Simulation summary

Within optB86b-vdW on r²SCAN geometries, Cr interstitial migration in V₂AlC in P6₃/mmc, #194 is found to have a magnetic moment of the chromium atom in the minimum-energy configuration of 0 μB.
Cr interstitial migration in Ti₂AlN in P6₃/mmc, #194 was studied in optB86b-vdW on r²SCAN geometries, where its magnetic moment of the chromium atom in the minimum-energy configuration equals 1.45 μB.